With r2SCAN+rVV10, we obtain for NpGeI$_6$ in No. 12 an electron effective mass m$_e$* at 12° to [10$\bar{1}$] of 1.5 m_0, an electron effective mass m$_e$* at 12° to [101] of 6.0 m_0 and an effective mass of electrons along the crystallographic b axis of 31 m_0.
Calculations on BaBe$_2$B$_2$O$_6$ in No. 70 with DFT (r2SCAN) yield an electron effective mass along the a axis of 0.39 m_0, an effective mass of electrons along the crystallographic c axis of 0.60 m_0 and an effective mass of electrons along the crystallographic b axis of 0.66 m_0.
With DFT (r2SCAN), we obtain for K2Li2HfS4 in C2/m an effective mass of electrons along the crystallographic b axis of 0.26 m_0 and an effective mass of electrons along the crystallographic c axis of 0.80 m_0.
With r2SCAN+rVV10, we obtain for Hg$_2$PbCs$_2$Te$_4$ in No. 12 an effective mass of electrons along the crystallographic b axis of 0.21 m_0, an electron mass 2° off the a-axis of 0.34 m_0 and an effective electron mass at 2° to the ab-plane normal of 5.9 m_0.
With DFT (r2SCAN), we obtain for SmPm$_3$Na$_4$S$_8$ in No. 166 a conduction-band effective mass parallel to the ab plane of 0.52 m_0 and an effective mass of electrons along the crystallographic c axis of 0.72 m_0.
Calculations on BaCaV2O7 in Pnma with DFT (r2SCAN) yield an effective mass of electrons along the crystallographic b axis of 2.8 m_0 and an effective mass of electrons along the crystallographic c axis of 3.6 m_0.
Calculations on Ag2BiAsS4 in Imma with DFT (r2SCAN) yield an effective mass of electrons along the crystallographic b axis of 0.25 m_0, an effective mass of electrons along the crystallographic c axis of 0.28 m_0 and an electron effective mass along the a axis of 0.35 m_0.
With r2SCAN+rVV10, we obtain for BiTb$_3$Rb$_4$S$_8$ in No. 166 a conduction-band effective mass parallel to the ab plane of 0.61 m_0 and an effective mass of electrons along the crystallographic c axis of 0.73 m_0.
Calculations on HfCu$_2$BaS$_4$ in No. 23 with DFT (r2SCAN) yield an electron effective mass along the a axis of 0.56 m_0, an effective mass of electrons along the crystallographic c axis of 0.92 m_0 and an effective mass of electrons along the crystallographic b axis of 1.9 m_0.
With DFT (r2SCAN), we obtain for Zn$_2$GdLaSb$_2$O$_2$ in No. 99 a conduction-band effective mass parallel to the ab plane of 0.14 m_0 and an effective mass of electrons along the crystallographic c axis of 2.1 m_0.
With r2SCAN+rVV10, we obtain for RbHoMgCl6 in P-31c a conduction-band effective mass parallel to the ab plane of 2.3 m_0 and an effective mass of electrons along the crystallographic c axis of 22 m_0.
With r2SCAN+rVV10, we obtain for InMnYS$_3$ in No. 62 an effective mass of electrons along the crystallographic c axis of 1.3 m_0, an effective mass of electrons along the crystallographic b axis of 2.0 m_0 and an electron effective mass along the a axis of 3.6 m_0.
With DFT (r2SCAN), we obtain for RuNb3(PO4)6 in R3 a conduction-band effective mass parallel to the ab plane of 43 m_0 and an effective mass of electrons along the crystallographic c axis of 19 m_0.
Calculations on PbRb$_2$I$_2$F$_2$ in No. 139 with r2SCAN+rVV10 yield a conduction-band effective mass parallel to the ab plane of 0.66 m_0 and an effective mass of electrons along the crystallographic c axis of 1.5 m_0.
Calculations on Cr$_2$AmP$_4$O$_{14}$ in No. 2 with r2SCAN+U yield an electron effective mass m$_e$* at 15° to [110] of 6.6 m_0 and an electron effective mass m$_e$* at 15° to [1$\bar{1}$0] of 8.2 m_0.
With DFT (r2SCAN), we obtain for GdYCu2O2Se2 in P4mm a conduction-band effective mass parallel to the ab plane of 0.27 m_0 and an effective mass of electrons along the crystallographic c axis of 0.44 m_0.